With PET-OMat-S (machine-learned potential), we obtain for Na2ThAs2 (space group P-3m1) a lowest optical phonon frequency at Γ (imaginary shown as negative) of 100.5 1/cm.
With PET-OMat-S (machine-learned potential), we obtain for SnGeC (space group P3m1) a lowest optical phonon frequency at Γ (imaginary shown as negative) of -291.8 1/cm.
With PET-MAD-S 1.6 (machine-learned potential), we obtain for InGa5P3Sb3 (space group P3m1) (-2% biaxial strain in the (11-20) plane) a lowest optical phonon frequency at Γ (imaginary shown as negative) of 26.14 1/cm.
With PET-MAD-S 1.6 (machine-learned potential), we obtain for SrIrCuZn (space group R3m) (-1.5% uniaxial strain along [1-100], other dimensions held) a lowest optical phonon frequency at Γ (imaginary shown as negative) of 66.00 1/cm.